## Ga3Se2S in P3m1, No. 156, (0001) biaxial strain, ε = +0.75%
r2SCAN+D3(BJ) results
hole mass (harmonic mean over directions): 0.349 m_e
energy relative to the unstrained cell: 0.960 meV/atom
mean in-plane stress, positive in tension: 0.973 GPa

## RbKNaAs in P6_3mc, No. 186
LDA results
remark: doubtful: the gap is so narrow that the bands may be inverted
hole mass (harmonic mean over directions): 0.845 m_e

## CsRbLa2O4 in P-6m2, No. 187
rMGGAC results
hole mass (harmonic mean over directions): 1.703 m_e
median energy of the optical transitions: 9.267 eV

## AlGaO3 in C2/c, No. 15
SOGGA results
hole mass (harmonic mean over directions): 1.986 m_e

## Rb2K2AuBr2Cl in P2/m, No. 10
LDA results
remark: doubtful
hole mass (harmonic mean over directions): 1.520 m_e

## Tl2CdGeS4 in I-42m, No. 121
GLLB-SC results
hole mass (harmonic mean over directions): 0.860 m_e

## MgYNO in Pca2_1, No. 29
OFR2 results
remark: doubtful
hole mass (harmonic mean over directions): 0.439 m_e

## CoGa2SSe3 in P1, No. 1
PBEsol results
remark: not the ground state; doubtful: the gap is so narrow that the bands may be inverted
hole mass (harmonic mean over directions): 1.486 m_e

## LaTlSe2 in R-3m, No. 166
optB88-vdW results
hole mass (harmonic mean over directions): 0.318 m_e
shear modulus (Hill average): 20.89 GPa
Young's modulus (Hill average): 53.14 GPa
elastic constant C11: 69.87 GPa
elastic constant C12: 22.16 GPa

## orthorhombic beryllium silicon nitride
rSCAN results
hole mass (harmonic mean over directions): 0.824 m_e

## C4H10F4GeS2 in P2_1/c, No. 14, at 4.5 GPa
rVV10 results
remark: doubtful
hole mass (harmonic mean over directions): 7.184 m_e

## Sr3Ga3Ge2TaO14 in P321, No. 150
SCAN results
remark: doubtful
hole mass (harmonic mean over directions): 3.304 m_e

## Hf2ZrTiO8 in P-42m, No. 111
r2SCAN results
remark: doubtful
hole mass (harmonic mean over directions): 2.354 m_e

## Cs3VO2S2 in Imm2, No. 44
vdW-DF3-opt1 results
hole mass (harmonic mean over directions): 4.040 m_e

## Zn2SnGeO6 in R3, No. 146
r2SCAN results
hole mass (harmonic mean over directions): 2.697 m_e

## strontium hexafluorogermanate in R-3, No. 148
r2SCAN results
remark: doubtful
hole mass (harmonic mean over directions): 7.942 m_e

## C50H48N6Se2 in P-1, No. 2
mBEEF results
hole mass (harmonic mean over directions): 2.701 m_e

## Nb2O5 in P-1, at 12 GPa
rev-vdW-DF2 results
hole mass (harmonic mean over directions): 1.036 m_e

## GeS2 in P21/c
r2SCAN+D3(BJ) results
remark: doubtful
hole mass (harmonic mean over directions): 0.808 m_e

## sulfur in Cmcm, No. 63, at 3 GPa
vdW-DF2 results
remark: doubtful
hole mass (harmonic mean over directions): 0.518 m_e

## Bi2AlS4Cl in C2/m, at 1.5 GPa
mBEEF results
hole mass (harmonic mean over directions): 0.652 m_e

## LiAgBi2Se4 in P2/m
PBEsol results
remark: doubtful: the gap is so narrow that the bands may be inverted
hole mass (harmonic mean over directions): 0.331 m_e

## RbMg4Sb3 in P4/mmm, +1% uniaxial strain along [001], other dimensions held
r2SCAN+D4 results
hole mass (harmonic mean over directions): 0.562 m_e
energy relative to the unstrained cell: 0.345 meV/atom
uniaxial stress, positive in tension: 0.354 GPa

## KPbF3 in Pm-3m, No. 221
TPSS results
hole mass (harmonic mean over directions): 0.351 m_e
shear modulus (Hill average): 14.77 GPa
Young's modulus (Hill average): 39.61 GPa
elastic constant C11: 91.99 GPa
elastic constant C12: 16.34 GPa

## indium fluoride in R-3c, No. 167
PBEsol results
remark: doubtful
hole mass (harmonic mean over directions): 2.648 m_e

## ScInAlN3 in P3m1, No. 156, -1.2% uniaxial strain parallel to [0001]
r2SCAN results
hole mass (harmonic mean over directions): 0.572 m_e
energy relative to the unstrained cell: 0.964 meV/atom
uniaxial stress, positive in tension: -1.717 GPa

## C2Cl4N3P in Cmcm, No. 63, -3% uniaxial strain parallel to [001]
rVV10 results
hole mass (harmonic mean over directions): 1.734 m_e
energy relative to the unstrained cell: 2.501 meV/atom
uniaxial stress, positive in tension: -1.569 GPa

## CB4Cl6O in R3m, No. 160, +1.5% shear, axes [0001] and [11-20]
rMS-RPBEl results
remark: doubtful
hole mass (harmonic mean over directions): 4.825 m_e

## Ga2Si2O7 in C2/m, No. 12, -2.4% uniaxial strain parallel to [001]
TASK results
hole mass (harmonic mean over directions): 1.721 m_e

## IrSbTe in P2_13, No. 198, (111) biaxial strain, ε = +1%
r2SCAN results
hole mass (harmonic mean over directions): 0.286 m_e
energy relative to the unstrained cell: 3.522 meV/atom
mean in-plane stress, positive in tension: 2.497 GPa

## C3H8ClNO4 in P21/c
rVV10 results
remark: doubtful
hole mass (harmonic mean over directions): 5.505 m_e

## Y2TaNbO8 in P2, No. 3
r2SCAN results
hole mass (harmonic mean over directions): 1.821 m_e
median energy of the optical transitions: 8.872 eV